Calculated properties

Pb4SnSe5 (R-3m), (11-20) surface plane, 8.7 Å thick film
functional: PBE
average distance from each atom to its closest neighbor: 2.861 Å
film thickness (nucleus to nucleus): 6.525 Å
minimum interatomic distance: 2.783 Å

ε-Bi2O3 (Pccn), (001) surface, 5.6 Å film
functional: PBEsol
average distance from each atom to its closest neighbor: 2.114 Å
film thickness (nucleus to nucleus): 5.077 Å
minimum interatomic distance: 2.075 Å

MnFePdSi (F-43m), (110) surface plane, 8.2 Å thick film
functional: PBEsol
average distance from each atom to its closest neighbor: 2.427 Å
film thickness (nucleus to nucleus): 6.450 Å
minimum interatomic distance: 2.307 Å

SrCuO2 (Cmcm), (001) surface, 5.9 Å film
functional: PBEsol
average distance from each atom to its closest neighbor: 2.022 Å
film thickness (nucleus to nucleus): 3.925 Å
minimum interatomic distance: 1.840 Å

ZrGa3 (I4/mmm), (100) surface plane, 5.8 Å thick film
functional: PBEsol
average distance from each atom to its closest neighbor: 2.725 Å
film thickness (nucleus to nucleus): 3.908 Å
minimum interatomic distance: 2.709 Å

NbSe2 (P63/mmc), two-dimensional structure, layer count 2
functional: PBE+D3(BJ)
average distance from each atom to its closest neighbor: 2.592 Å
thickness between the outermost atoms: 9.496 Å
mean spacing of neighbouring layers: 6.120 Å

ZrTi2N3 (I4/mmm), (110) surface plane, 6.5 Å thick film
functional: PBEsol
average distance from each atom to its closest neighbor: 2.066 Å
film thickness (nucleus to nucleus): 4.621 Å
minimum interatomic distance: 1.977 Å

SnGeSSe (R3m), (11-20) surface plane, 6.0 Å thick film
functional: r2SCAN
average distance from each atom to its closest neighbor: 2.457 Å
film thickness (nucleus to nucleus): 3.894 Å
minimum interatomic distance: 2.326 Å

NiPO3 (C2/m), two-dimensional structure, layer count 2
functional: rev-vdW-DF2
remark: not the ground state
average distance from each atom to its closest neighbor: 1.674 Å
thickness between the outermost atoms: 7.848 Å
mean spacing of neighbouring layers: 5.177 Å

Co2PtAl (Pmmm), (110) surface, 8.5 Å film
functional: PBEsol
average distance from each atom to its closest neighbor: 2.487 Å
film thickness (nucleus to nucleus): 6.833 Å
minimum interatomic distance: 2.417 Å

Cu3Au-type La3In, (111) surface plane, 14.7 Å thick film
functional: PBE
average distance from each atom to its closest neighbor: 3.464 Å
film thickness (nucleus to nucleus): 11.70 Å
minimum interatomic distance: 3.397 Å

TaWO4 (Cmmm), (010) surface plane, 10.6 Å thick film
functional: PBEsol
average distance from each atom to its closest neighbor: 1.967 Å
film thickness (nucleus to nucleus): 9.971 Å
minimum interatomic distance: 1.877 Å